First-principles data

Calculations on a neutral O vacancy in rutile IrO2 (24-atom supercell, Ir-rich conditions) with PET-MAD-S 1.6 (machine-learned potential) yield an energy of formation of 2.6 eV.
With MS-B86bl, we obtain for the neutral Rb self-interstitial in cubic Rb2PdH6 (Fm-3m) (pure-element reservoirs, 36-atom supercell) (remark: doubtful: it includes the strain energy of another functional's geometry) an energy of formation of 1.2 eV.
With r2SCAN+D3(BJ), we obtain for a neutral In-on-Ga antisite defect (site 1 of 2) in triclinic In3GaSe4 (P1) (pure-element reservoirs, 32-atom supercell) an energy of formation of -0.1 eV.
Calculations on a neutral Sc-on-Ag antisite defect in tetragonal ScPtAg (P4/nmm) (pure-element reservoirs, 24-atom supercell) with HSE06 hybrid DFT (remark: doubtful: it includes the strain energy of another functional's geometry) yield an energy of formation of 0.4 eV.
Calculations on a neutral Nb-on-Ta antisite defect (site 3 of 3) in trigonal TiTa3Nb2C3 (P3m1) (pure-element reservoirs, 36-atom supercell) with HSE06 hybrid DFT (remark: doubtful: it includes the strain energy of another functional's geometry) yield an energy of formation of 0.1 eV.
With r2SCAN meta-GGA, we obtain for a neutral Nb-on-W antisite defect (next to 4 Mo, 2 Nb and 2 W) in orthorhombic Nb3W3Mo2 (Immm) (pure-element reservoirs, 32-atom supercell) an energy of formation of 0.0 eV.
Calculations on a neutral Pt vacancy (site 1 of 4) in Pt9CuZn2 (P4/mmm) (48-atom cell, from the pure elements) with HSE06 hybrid DFT (remark: doubtful: it includes the strain energy of another functional's geometry) yield an energy of formation of 1.8 eV.
With DFT (PBEsol), we obtain for a neutral S vacancy (site 4 of 5) in a sheet of Mo3S5Te (pure-element reservoirs, 27-atom supercell) an energy of formation of 2.9 eV.
Calculations on a neutral Al-on-Co antisite defect in tetragonal Ti2Mn2Co2GaAl (P-4m2) (pure-element reservoirs, 32-atom supercell) with r2SCAN+rVV10 (remark: doubtful) yield an energy of formation of 0.6 eV.
With r2SCAN+D3(BJ), we obtain for a neutral C vacancy in cubic Mg2Sc6CO (Fm-3m) (pure-element reservoirs, 40-atom supercell) an energy of formation of 2.7 eV.
With DFT (PBEsol), we obtain for a neutral Ta vacancy in tetragonal Ta4Al5 (I4/mmm) (27-atom supercell, Ta-rich conditions) an energy of formation of 2.2 eV.
Calculations on a neutral Ta vacancy (site 3 of 3) in tetragonal Ta3TiVC5 (I4mm) (pure-element reservoirs, 50-atom supercell) with HSE06 hybrid DFT (remark: doubtful: it includes the strain energy of another functional's geometry) yield an energy of formation of 4.5 eV.
Calculations on a neutral Ba vacancy in tetragonal Ba2AgGa4Ge3 (P-4m2) (pure-element reservoirs, 30-atom supercell) with DFT (PBEsol) yield an energy of formation of 2.9 eV.
With r2SCAN+D3(BJ)-ATM, we obtain for a neutral Mo-on-Ta antisite defect (site 2 of 3) in triclinic Hf2Ta3Mo3C8 (P1) (pure-element reservoirs, 32-atom supercell) an energy of formation of 1.6 eV.
With r2SCAN meta-GGA, we obtain for a neutral As vacancy in rhombohedral Ca2Rh3As (R-3m) (pure-element reservoirs, 24-atom supercell) an energy of formation of 4.0 eV.
With optB88-vdW, we obtain for a neutral Se-on-Pd antisite defect (next to 6 Se) in rhombohedral Pd3Se4 (R-3m) (28-atom supercell, Pd-rich conditions) (remark: doubtful: it includes the strain energy of another functional's geometry) an energy of formation of 1.9 eV.